product-side complex on the gas-phase ligand-exchange pathway from NbF5 + SiCl(CH3)3 to NbClF4 + SiF(CH3)3, S = 0; ωB97X-D3(BJ); scissile Nb–F bond distance: 2.25 angstrom; Mayer bond order for the niobium–fluorine bond that undergoes cleavage in the reaction: 0.21; scissile Si–Cl bond distance: 4.14 angstrom; Mayer bond order for the silicon–chlorine bond that undergoes cleavage in the reaction: 0.00; distance between the Nb and Cl atoms that become bonded in the reaction: 2.32 angstrom; MBO(Nb–Cl) for the bond formed during the reaction: 1.06
product-side complex on the gas-phase ligand-exchange pathway from Nb(CH3)F4 + Al(CH3)3 to Nb(CH3)2F3 + Al(CH3)2F, S = 0; ωB97X-D3(BJ); scissile Nb–F bond distance: 2.21 angstrom; Mayer bond order for the niobium–fluorine bond that undergoes cleavage in the reaction: 0.33; scissile Al–C bond distance: 3.65 angstrom; Mayer bond order for the aluminum–carbon bond that undergoes cleavage in the reaction: 0.00; distance between the Nb and C atoms that become bonded in the reaction: 2.13 angstrom; MBO(Nb–C) for the bond formed during the reaction: 1.18